Calculated properties

Compound, Space group, Case, Theory, Result
Sn2Pb3MgSe6, #156, "neutral magnesium antisite on the tin site (Mg_Sn) (site 1 of 2), 36-atom cell, from the pure elements", MACE-MPA-0 (machine-learned potential), energy of formation -1.37 eV
Ti6PdSb2, P31m, -, LDA, DOS near E_F (about ±0.4 eV) 0.959 states/eV per atom